DFT results

With transition-state theory on rev-vdW-DF2//r2SCAN+rVV10 (no better than guessing on published processes), we obtain for the initial uptake of Mo(CO)6 after the inhibitor methanesulfonic acid (100 Pa; a layer with a one-molecule gap in each cell wherever it stays) on adsorbate-free Mo(110) against non-crystalline Si$_{3}$N$_{4}$ with 4.3 NH$_{2}$ and 4.3 NH per square nanometre (precursor at 10 Pa) (remark: this method missed its lab check on sticking probabilities; first steps on ideal surfaces, not a film's selectivity; one patch of a glass that a learned potential made; the slab has a lower form; this approach missed its lab check on selectivity; uptake on Mo(110) may be too low; uptake on Si3N4 may be too high) a decadic logarithm of the uptake rate ratio r(Mo(110))/r(Si$_{3}$N$_{4}$) at 150 °C of 0.8, a decadic logarithm of the uptake rate ratio r(Mo(110))/r(Si$_{3}$N$_{4}$) at 250 °C of -0.1 and a decadic logarithm of the uptake rate ratio r(Mo(110))/r(Si$_{3}$N$_{4}$) at 350 °C of -0.7.